Calculated properties

| Crystal | Symmetry | Case | Method | Remark | Substitution energy [eV] |
|---|---|---|---|---|---|
| Sr2Zn5Ge3 | Cmm2 | Al substituting for Zn (next to 1 Ge and 4 Zn), 1 in 15 | LDA | doubtful: it includes the strain energy of another functional's geometry | -0.15 |
| beta-MnNi | - | Mn-site Cd (Cd_Mn), sublattice concentration 1/16 | PET-OMat-S (machine-learned potential) | - | 0.53 |
| trigonal Fe2HfSr3O9 | P-3m1 | Fe-site Ru (Ru_Fe), sublattice concentration 1/6 | HSE06 | doubtful: it includes the strain energy of another functional's geometry | -0.81 |
| Mn2CoGe | F-43m | Pd substituting for Co, 1 in 8 | MACE-MPA-0 (machine-learned potential) | - | 0.41 |
| In2Si2O7 | C2/m | Ti substituting for Si, 1 in 6 | HSE06 | doubtful: it includes the strain energy of another functional's geometry | -0.34 |
| Sn4SeTe3 | P2/c | Sb substituting for Se, 1 in 4 | HSE06 | doubtful: it includes the strain energy of another functional's geometry | 0.72 |
| gamma2-Al8Mn5 | R3m | Mn-site Pd (Pd_Mn) (next to 6 Al and 6 Mn), sublattice concentration 1/10 | PBEsol | doubtful | -0.39 |
| orthorhombic MgCaGe | Pnma | Ge-site As (As_Ge), sublattice concentration 1/8 | PBEsol | - | -0.70 |
| LaPtAuGa2 | Cmme | Ir substituting for Pt, 1 in 6 | MACE-MPA-0 (machine-learned potential) | - | 0.84 |
| In4Ga2P3As3 | Pm | Mg substituting for Ga (next to 1 As and 3 P), 1 in 4 | PET-OMat-S (machine-learned potential) | - | -0.16 |
| Ba4Nb2O9 | P63/m | Ta substituting for Nb, 1 in 4 | LDA | doubtful: it includes the strain energy of another functional's geometry | -0.43 |
| trigonal HfY2P3 | P-3m1 | Y-site Er (Er_Y), sublattice concentration 1/8 | PBEsol | - | 0.19 |
| monoclinic Ni7PdGe4 | Pm | Ni-site Fe (Fe_Ni) (site 2 of 7), sublattice concentration 1/14 | HSE06 | - | 2.08 |
| orthorhombic Ir4WTa3 | Pmmm | Ir-site Au (Au_Ir) (next to 4 Ir, 6 Ta and 2 W), sublattice concentration 1/16 | MACE-MPA-0 (machine-learned potential) | - | 1.26 |
| hexagonal Sn3Ti5 | P6_3/mcm | Sn-site Be (Be_Sn), sublattice concentration 1/12 | PBEsol | - | 1.25 |
| tetragonal MgSrBa2 | P4/mmm | Mg-site In (In_Mg), sublattice concentration 1/8 | HSE06 | doubtful: it includes the strain energy of another functional's geometry | -0.95 |